Calculated properties

Compound & Symmetry & System & Functional & Result \\
\hline
Al3CuTi2W10 & Fmm2 & (001)-plane biaxial strain: +4.5%, cell clamped out of plane & DFT (r2SCAN) & mean NN distance 2.596 Å; shortest Cu nearest-neighbour distance 2.757 Å; maximum first-shell Cu–neighbour separation r_max 2.882 Å \\
BiO2Sr2Te3Y & Cm & (001)-plane biaxial strain: +2.4%, cell clamped out of plane & hybrid DFT (HSE06) & mean NN distance 2.501 Å; shortest Y nearest-neighbour distance 2.039 Å; maximum first-shell Y–neighbour separation r_max 2.039 Å \\
GaO8Pb4Ta & Cmmm & lattice parameters set to Ba4GaTaO8 values & DFT (r2SCAN) & mean NN distance 2.196 Å; average Pb-site bond length (9 nearest neighbors) 2.831 Å \\
ZrSn3Se8 & P-3m1 & +1.12% shear strain between [11-20] and [0001] & HSE06+D3 & mean NN distance 2.697 Å; shortest Sn nearest-neighbour distance 2.684 Å; maximum first-shell Sn–neighbour separation r_max 2.712 Å \\
2H-ScCuO2 & P63/mmc & +1.2% shear strain between [1-100] and [11-20] & hybrid DFT (HSE06) & mean NN distance 1.906 Å; shortest Cu nearest-neighbour distance 1.837 Å; maximum first-shell Cu–neighbour separation r_max 1.837 Å \\
potassium hexafluorogallate (K3GaF6) & I4/m & lattice parameters set to K3AlF6 values & hybrid DFT (HSE06) & mean NN distance 2.109 Å; average Ga-site bond length (6 nearest neighbors) 1.892 Å \\
BaO6SrTiV & F-43m & lattice parameters set to SrBaZrVO6 values & DFT (r2SCAN) & mean NN distance 2.171 Å; average Ti-site bond length (6 nearest neighbors) 2.036 Å \\
AlAuB2V4 & P-6m2 & lattice parameters set to V4AuAlC2 values & DFT (r2SCAN) & mean NN distance 2.212 Å; average B-site bond length (6 nearest neighbors) 2.045 Å \\
Ag6Cu & C2/m & under +3.6% shear between [100] and [010] & DFT (r2SCAN) & mean NN distance 2.741 Å; shortest Cu nearest-neighbour distance 2.721 Å; maximum first-shell Cu–neighbour separation r_max 2.937 Å \\
CoPt2Pd & P4/mmm & on the lattice of CoPt2Ni & DFT (PBEsol) & mean NN distance 2.560 Å; average Pd-site bond length (12 nearest neighbors) 2.693 Å \\
Fe3MnNi8 & Fmmm & under +4.5% shear between [001] and [010] & DFT (PBEsol) & mean NN distance 2.420 Å; shortest Mn nearest-neighbour distance 2.445 Å; maximum first-shell Mn–neighbour separation r_max 2.565 Å \\
bcc iron & - & magnetic ordering: UUD & DFT (PBEsol) & mean NN distance 2.412 Å \\
Mg5P4Sr & P-3m1 & under +1.5% shear between [11-20] and [0001] & hybrid DFT (HSE06) & mean NN distance 2.633 Å; shortest P nearest-neighbour distance 2.549 Å; maximum first-shell P–neighbour separation r_max 2.900 Å \\
Au4Ni2TaV & C222 & lattice parameters set to TaVPt4Ni2 values & DFT (r2SCAN) & mean NN distance 2.677 Å; average Au-site bond length (12 nearest neighbors) 2.711 Å \\
Pb3MoO6 & C2/m & -3% biaxial strain in the (001) plane, other dimensions held & hybrid DFT (HSE06) & mean NN distance 2.049 Å; shortest O nearest-neighbour distance 1.852 Å; maximum first-shell O–neighbour separation r_max 1.933 Å \\
Al4BaCaO8 & Pm & (100)-plane biaxial strain: -2.25%, cell clamped out of plane & hybrid DFT (HSE06) & mean NN distance 1.951 Å; shortest Ca nearest-neighbour distance 2.459 Å; maximum first-shell Ca–neighbour separation r_max 2.917 Å \\
Cd2GeNa2Sn & P-6m2 & lattice parameters set to Na2Zn2GeSn values & DFT (r2SCAN) & mean NN distance 2.792 Å; average Cd-site bond length (3 nearest neighbors) 2.627 Å \\
CaSe4Sr & P4/nbm & lattice parameters set to SrCaTe4 values & hybrid DFT (HSE06) & mean NN distance 2.766 Å; mean distance between the Se site and its first-shell neighbors 2.431 Å \\
Mg2Se2TeZn & I-4m2 & under +2.25% shear between [100] and [001] & hybrid DFT (HSE06) & mean NN distance 2.571 Å; shortest Te nearest-neighbour distance 2.739 Å; maximum first-shell Te–neighbour separation r_max 2.756 Å \\
As4La2MnRu3 & P-4m2 & lattice parameters set to La2MnCo3As4 values & DFT (r2SCAN) & mean NN distance 2.585 Å; mean distance between the Ru site and its first-shell neighbors 2.439 Å \\
STe5Y4 & C2/m & lattice parameters set to Sc4STe5 values & DFT (PBEsol) & mean NN distance 2.812 Å; average Y-site bond length (6 nearest neighbors) 2.872 Å \\